Calculated properties

Task: estimate the HSE06 hybrid DFT result for trigonal Ta2TiMoP4 (tantalum titanium molybdenum phosphide) (P3m1).
Answer: heat of formation -1.02 eV per atom

Task: estimate the HSE06 hybrid DFT result for orthorhombic BaMgS2 (barium magnesium sulfide) (Pmmn).
Answer: heat of formation -1.94 eV per atom

Task: estimate the vdW-DF2 result for LiZn2InSe4 (I-42m).
Answer: heat of formation -0.84 eV per atom

Q: What does HSE06 hybrid DFT give for monoclinic CuBiO2 (copper bismuth oxide) (C2/m)?
A: The heat of formation is -0.84 eV per atom.

Q: What does MACE-MPA-0 (machine-learned potential) give for triclinic Cu3Ag3O2 (copper silver oxide) (P1)?
A: The heat of formation is -0.15 eV per atom.

Task: estimate the OFR2 result for tetragonal Mg3YCu4 intermetallic (P4/mmm).
Answer: heat of formation -0.07 eV per atom

Q: What does r2SCAN+rVV10 give for orthorhombic Sr4N2Se (Cmcm) (remark: doubtful: it includes the strain energy of another functional's geometry)?
A: The heat of formation is -1.19 eV per atom.

Q: What does HSE06 hybrid DFT give for orthorhombic TaVIr2O8 (tantalum vanadium iridium oxide) (Immm)?
A: The heat of formation is -1.80 eV per atom.

Task: estimate the DFT (PBEsol) result for hexagonal RbBaP (rubidium barium phosphide) (P6_3/mmc).
Answer: heat of formation -0.68 eV per atom

Q: What does DFT-LDA give for hexagonal TiNbSiC (P-6m2)?
A: The heat of formation is -0.75 eV per atom.

Q: What does LAK give for tetragonal ZrIr2Li intermetallic (P4/mmm)?
A: The heat of formation is -0.64 eV per atom.

Task: estimate the HSE06 hybrid DFT result for monoclinic Zn3Al3SbAs2Se3 (Cm).
Answer: heat of formation -0.68 eV per atom

Q: What does r2SCAN meta-GGA give for Pd4Si3Ge (Pm)?
A: The heat of formation is -0.49 eV per atom.

Q: What does r2SCAN+D3(BJ)-ATM give for monoclinic Hf2Zr2Se5Te3 (Pm)?
A: The heat of formation is -1.36 eV per atom.

Experimentally, Pd2Si (P-62m) has a formation enthalpy of -240.2 kJ/mol.
Task: estimate the HSE06 hybrid DFT result for palladosilicide (Pd2Si) (remark: doubtful: it includes the strain energy of another functional's geometry).
Answer: heat of formation -0.87 eV per atom

Task: estimate the DFT-LDA result for Na2LiGaF6 (Fm-3m) (remark: doubtful: it includes the strain energy of another functional's geometry).
Answer: heat of formation -3.00 eV per atom

Task: estimate the rVV10 result for triclinic PtTeClF (P-1).
Answer: heat of formation -0.98 eV per atom

Task: estimate the BLYP result for orthorhombic Ta3W5 intermetallic (Cmmm) (remark: doubtful: it includes the strain energy of another functional's geometry).
Answer: heat of formation -0.08 eV per atom

Q: What does r2SCAN+SOC give for HfNbRh6 (P4/mmm)?
A: The heat of formation is -0.69 eV per atom.

Task: estimate the PBEsol+D3(BJ) result for MgZn7S8 (P3m1) (remark: doubtful: it includes the strain energy of another functional's geometry).
Answer: heat of formation -0.94 eV per atom

Task: estimate the r2SCAN meta-GGA result for rhombohedral Ag2SnGeBr6 (R3).
Answer: heat of formation -0.70 eV per atom

Task: estimate the RPA@r2SCAN result for Li2GaAlO4 (I-4).
Answer: heat of formation -2.63 eV per atom

Q: What does DFT (PBEsol) give for tetragonal TaRhAu2 intermetallic (P4/mmm)?
A: The heat of formation is -0.01 eV per atom.

Q: What does DFT (PBEsol) give for Ni4Al3In5 (P-43m)?
A: The heat of formation is -0.21 eV per atom.